| Compound | System | Theory | Remark | Result |
|---|---|---|---|---|
| gas-phase reaction AlMe2Cl + H2O → AlMe2(OH) + HCl | - | PBE0-D3(BJ)//ωB97M-V | not checked against measurements; the saddle lies below the separated products; the reactants first form a complex; the barrier from the reactants' complex may be much higher | enthalpy of activation at 298 K (one step, relative to separated reactants) -3.5 kJ/mol |
| the gas-phase reaction BF3 + H2S → BF2(SH) + HF | - | r²SCAN-D4//PBE0-D3(BJ) | not checked against measurements; the barrier from the reactants' complex may be much higher | enthalpy of activation at 298 K (one step, relative to separated reactants) 102.1 kJ/mol |
| gas-phase reaction Sc(OiPr)3 → ScH(OiPr)2 + Me2CO | - | r²SCAN-D4//PBE0-D3(BJ) | not checked against measurements; the saddle lies below the separated products; a lower saddle may have been missed | one-step enthalpic barrier at 298 K 119.6 kJ/mol |
| gas-phase reaction POCl3 + H2O → POCl2(OH) + HCl | - | ωB97M-V//PBE0-D3(BJ) | not checked against measurements; the barrier from the reactants' complex may be much higher | enthalpy of activation at 298 K (one step, relative to separated reactants) 151.3 kJ/mol; single-step Gibbs energy of the transition state relative to separated reactants at 298 K and 1 bar 195 kJ/mol; single-step Gibbs energy of the transition state relative to separated reactants at 500 K and 1 bar 225 kJ/mol; single-step Gibbs energy of the transition state relative to separated reactants at 700 K and 1 bar 254 kJ/mol |
| gas-phase reaction P(NEtMe)3 → PH(NEtMe)2 + MeN=CHMe | - | r²SCAN-D4//PBE0-D3(BJ) | not checked against measurements | one-step enthalpic barrier at 298 K 241.8 kJ/mol |
| gas-phase reaction Zr(MeCp)2Me(OMe) + H2O → Zr(MeCp)2(OH)(OMe) + CH4 | - | PBE0-D3(BJ) | not checked against measurements; the barrier from the reactants' complex may be much higher | enthalpy of activation at 298 K (one step, relative to separated reactants) 39.4 kJ/mol; activation entropy at 298 K and 1 bar for a single step, relative to separated reactants -170 J/(mol K) |
| gas-phase abstraction Ir(MeCp)(chd) + H → Ir(cyclo[CH2CHCHCHCHCH])(MeCp) + H2 | chd: 1,3-cyclohexadiene | PBE0-D3(BJ)//ωB97X-D3(BJ) | the same calculation in ωB97M-V missed its lab check on activation energies | enthalpy of the doublet transition state relative to the separated reactants at 298 K 1.9 kJ/mol |
| gas-phase silylation reaction InCl3 + SiHCl3 → In(SiCl3)Cl2 + HCl | - | PBE0-D3(BJ)//ωB97X-D3(BJ) | not checked against measurements | enthalpy of the singlet transition state relative to the separated reactants at 298 K 127.5 kJ/mol |
| the gas-phase reaction B(NHMe)3 → BH(NHMe)2 + HN=CH2 | - | CCSD(T)//PBE0-D3(BJ) | not checked against measurements | one-step enthalpic barrier at 298 K 317.2 kJ/mol |
| gas-phase reaction MoOCl4 + H2O → MoOCl3(OH) + HCl | - | ωB97M(2)//PBE0-D3(BJ) | not checked against measurements; the barrier from the reactants' complex may be much higher | enthalpy of activation at 298 K (one step, relative to separated reactants) 22.7 kJ/mol |
| gas-phase reaction WBr6 + H2 → WHBr5 + HBr | - | PBE0-D3(BJ)//ωB97M-V | not checked against measurements | enthalpy of activation at 298 K (one step, relative to separated reactants) 87.3 kJ/mol |
| gas-phase reaction GaMe2(nPr) → GaHMe2 + propene | - | PBE0-D3(BJ) | the same calculation in ωB97M-V missed its lab check | one-step enthalpic barrier at 298 K 131.8 kJ/mol; molar entropy of activation for one step at 298 K and 1 bar -23 J/(mol K) |